Simulation summary

## chalcopyrite AgAlS2, (100)-plane biaxial strain: -1%
r²SCAN results
energy relative to the unstrained structure: 0.939 meV atom⁻¹
mean in-plane stress (negative in compression): -0.689 GPa

## MoCu5 [#189]
r²SCAN results
C33: 308.6 GPa
C44: 49.04 GPa
Voigt-Reuss-Hill Poisson ratio ν_VRH: 0.352
aggregate compressional wave velocity V_P: 5.281 km/s
polycrystalline transverse sound velocity: 2.524 km/s
Debye temperature Θ_D from the average sound velocity: 366.7 K